First-principles data

| Compound | Symmetry | System | Functional | Remark | Result |
|---|---|---|---|---|---|
| low-density a-SiO₂ | - | one HF molecule, min.-energy site, 1 cell, d(center–nearest atom) = 2.63 Å in pristine glass, min. contact d(H···O) = 1.71 Å | r2SCAN on r2SCAN+rVV10 geometries | not checked against measurements; the glass is a bond-switching model | gas insertion energy E_ins (w.r.t. the free gas, negative for binding) -0.36 eV |
| SiO₂/Si₃N₄ interface | - | Si atom (bonded to 4 O at 1.58 to 1.75 Å; 2.6 Å from the defect's centre; 1.2 Å into the amorphous SiO2 from the interface) at an O vacancy (charge +2; 2.7 Å into the amorphous SiO2 from the interface) in a stack | PBEsol ΔSCF on HSE06 geometries | atoms' shifts narrowly missed their lab check; one small model of the interface; a final state kept from drawing electrons into an empty level; the frozen core made Si's shifts 12% too large in test molecules | Si 2p core-level shift (CLS) referenced to the same atom in the defect-free cell 1.83 eV; Si 2p chemical shift due to initial-state effects, relative to the same atom in the defect-free system 1.90 eV; contribution of final-state screening to the silicon 2p XPS shift compared with the same atom without the defect -0.07 eV |
| amorphous Si₃N₄ surface with 4.3 F atoms and 4.3 NH groups per nm² | - | reaction N-H* + Hf(NMe2)4 → N-Hf(NMe2)3* + HNMe2 (Hf(NMe2)4 = tetrakis(dimethylamido)hafnium), 1.16 nm² surface unit cell, gas-phase pressure of 10 Pa | transition-state theory on r2SCAN+rVV10 | this method missed its lab check on sticking probabilities; crowded by its periodic images; its edge-sharing tetrahedra may be unusually reactive; one patch of a glass that a learned potential made; the slab has a lower form; with estimated vibrations | common logarithm of the net per-site reaction rate in s⁻¹ at 150 °C, competition from other reactions ignored 3.5; common logarithm of the net per-site reaction rate in s⁻¹ at 250 °C, competition from other reactions ignored 1.7; common logarithm of the net per-site reaction rate in s⁻¹ at 350 °C, competition from other reactions ignored 0.5; common logarithm of the net per-site reaction rate in s⁻¹ at 450 °C, competition from other reactions ignored -0.4 |
| amorphous mixed oxide of indium, gallium and zinc in the atomic proportions 5:1:3 | - | 13 O atoms (those within 4 Å of the defect) at an O vacancy (charge 0; the missing O was bonded to 2 In and 2 Zn; nearest metals Zn at 1.7 Å, Zn at 1.8 Å, In at 2.4 Å, In at 2.7 Å and Zn at 2.7 Å) | DFT (r2SCAN) | not checked against measurements; a learned potential made the glass | average initial-state O 1s core-level binding energy shift relative to the same atoms in the defect-free structure 0.01 eV |
| a-InGaZnO₄ (6.9 OH/nm²) | - | Cl atom (in Cl4Ta; bonded to Ta) of reacted TaCl5 (split into Cl4Ta (on In and O) and Cl (on Ga)), at a coverage of 0.86/nm² | r2SCAN on r2SCAN+rVV10 geometries | one small patch, and a learned potential made the glass; the surface is metastable, as it has a lower form; other products may be lower | Bader effective charge of chlorine in the ground state -0.60 e; final-state Bader charge of Cl, including the core-hole charge 0.08 e; adsorbate's uptake of Bader electrons in response to core ionisation (overstates the charge transfer) 0.28 |
| bare W(110) versus amorphous Si3N4 with 4.3 NH2 and 4.3 NH per nm² | - | initial uptake of MoCl5 after the inhibitor HCOOH (100 Pa; a full layer wherever it stays), precursor at 10 Pa | transition-state theory on optB88-vdW//r2SCAN+rVV10 (no better than guessing on published processes) | r2SCAN+rVV10 missed its lab check on sticking probabilities; first steps on ideal surfaces, not a film's selectivity; one patch of a glass that a learned potential made; the limits are for a further step that takes 1 s or no time; the slab has a lower form; this approach missed its lab check on selectivity; uptake on Si3N4 may be too low | lower bound on log10(r_uptake on W(110) / r_uptake on Si₃N₄) at 250 °C -1.5; maximum log10 ratio of uptake rates, W(110) over Si₃N₄, at 250 °C (upper bound) 4.7 |
| Rh | Fm-3m | S migration by the interstitial mechanism, under 1 bar of S2, as if the solution stayed dilute and no compound formed | PBEsol + harmonic transition-state theory on rescaled r2SCAN geometries and vibrations | not checked against measurements; the small cell strains the saddle, raising its energy | log₁₀ of the permeability Φ (atoms m⁻¹ s⁻¹) at 100 °C -26.2; log₁₀ of the permeability Φ (atoms m⁻¹ s⁻¹) at 400 °C -6.8; log₁₀ of the permeability Φ (atoms m⁻¹ s⁻¹) at 800 °C 2.2 |
| W_4 cluster on the clean ZrN(100) surface | - | putative global minimum, unreacted with the surface | r2SCAN+rVV10 | this method missed its lab check | per-atom dissociation energy of the supported cluster into isolated adatoms 1.83 eV; detachment energy of one atom to an isolated adatom 3.46 eV; per-atom energy with the bulk metal as zero 2.44 eV; cluster binding energy per atom with respect to atoms in vacuum (> 0 if bound) 5.91 eV; fragmentation energy into adsorbed clusters of 2 and 2 atoms 3.39 eV |
| amorphous indium-gallium oxide (1:2 In:Ga) | - | Ga atom (bonded to 4 O at 1.81 to 1.90 Å) (the lower in coupling of 2 such), quenched, defect-free, sample ID 1 | LAK on r2SCAN geometries | such values missed their lab check; a learned potential made the glass; the sign means little, as η is near 1 | ⁷¹Ga quadrupolar coupling constant C_Q -15.8 MHz |
| reaction TiBr4* + SiH3* → TiBr3* + SiH3Br* on Si-terminated C49-TiSi2(021) (axes a < c < b) | - | - | r2SCAN+rVV10//rev-vdW-DF2 | this method puts whole depositions too far uphill; the surface itself rearranges | Δ_rE for separately adsorbed species -0.09 eV |
| monoclinic (P21/c) ZrO2 with Y on 6.25% of the cation sites, Ce on 3.12% of the cation sites and compensating vacancies on 1.56% of the O sites | - | stress-free, one quasi-random Zr29Y2CeO63 cell | r2SCAN+rVV10 | - | mean Born effective charge on Y atoms 3.97 e; mean Born effective charge on Zr atoms 5.29 e; mean Born effective charge on Ce atoms 5.45 e; mean Born effective charge on O atoms -2.65 e |
| wet-etch step in which aqueous HF₂⁻ breaks the Si-Ge bond of the SiGe cluster model SiH(GeH₃)(OH)-GeH₃ | - | 3 additional explicit H₂O, etchant at 1 mol L⁻¹, associative reaction path | PBE0-D3(BJ)/SMD//B3LYP-D4 | this method missed its lab check; in ωB97M-V/SMD it lies below a neighboring minimum, so is no barrier from that side | ΔG(isolated reactants → H-transfer TS4) at 25 °C 37.9 kJ mol⁻¹ |